Calculated properties

Calculations on NbZrN (niobium zirconium nitride) (P4/nmm) (on the lattice of NbMoN) with DFT-r2SCAN yield a mean distance to the nearest neighbour of 2.109 Å and a mean distance from the Zr site to its first shell of neighbours of 2.152 Å.
Calculations on Ag2Cu3Al2 intermetallic (C2/m) (-3% uniaxial strain along [001]) with optB88-vdW yield a calculated band gap of 0.00 eV.
Calculations on W3Mo5 intermetallic (P4/mmm) with MACE-MPA-0 (machine-learned potential) yield a volume of 15.8 Å³/atom.
With DFT-HSE06, we obtain for Ba4Zr3O10 (barium zirconium oxide) (I4/mmm) a calculated band gap of 4.71 eV.
Calculations on InAsO4 (indium arsenate) (I4_1/amd) with DD-RSH-CAM yield a calculated band gap of 5.57 eV.
With DFT-r2SCAN, we obtain for InB3P4 (R3m) (at 10 GPa) a lowest optical phonon at the zone centre (negative if imaginary) of 37.82 cm⁻¹.
With DFT-PBEsol, we obtain for In3GaAsSb3 (R3m) an elastic constant C44 of 20.80 GPa, a Poisson's ratio (Hill average) of 0.289, a Vickers hardness (empirical estimate) of 3.477 GPa, a longitudinal speed of sound in a polycrystal of 3.714 km/s, a transverse speed of sound in a polycrystal of 2.022 km/s and an elastic Debye temperature of 212.7 K.
With MACE-MPA-0 (machine-learned potential), we obtain for HfW2NbSi4 (hafnium tungsten niobium silicide) (Pm) a bulk modulus of 187 GPa.
Calculations on PdNiGe (palladium nickel germanide) (P4/nmm) with HSE12s+SOC yield a density of states within about 0.2 eV of the Fermi level of 0.133 states/eV per atom.
With DFT-r2SCAN, we obtain for Cs2Be2PAs (P-6m2) a density of 4.237 g/cm³, a mean distance to the nearest neighbour of 2.712 Å, a lattice constant a of 3.854 Å, a lattice constant c of 11.88 Å and a mean distance from the Cs site to its 12 nearest neighbours of 3.710 Å.
Calculations on TlInH2S2 (P-1) with r2SCAN+D3(BJ) yield a mean electron mass of 0.30 m_e.
With DFT-r2SCAN, we obtain for Mo8CrW intermetallic (P-1) a volume of 15.3 Å³/atom.
With DFT-PBEsol, we obtain for orthorhombic lanthanum lutetium oxide (-2% uniaxial strain along [100]) a calculated band gap of 4.07 eV. When unstrained LaLuO3 (perovskite, Pnma) is measured, the optical gap is 5.6 eV.
With MACE-MPA-0 (machine-learned potential), we obtain for Ca4Ga6O13 (calcium gallium oxide) (I-43m) a volume of 16.4 Å³/atom.
With DFT-PBEsol, we obtain for Na2YBiSe4 (sodium yttrium bismuth selenide) (P2/m) (on the lattice of Na2AcBiSe4) (remark: without LO-TO splitting) a top optical phonon of 181 cm-1.
Calculations on Li3Mg2BiO6 (C2/m) with DFT-PBEsol yield a bulk modulus of 98 GPa.